Calculated properties

With N12, we obtain for Al4AsSbBi2 [P2/m] (external pressure of 1 GPa) a mean atomic volume of 21.9 Å3/atom.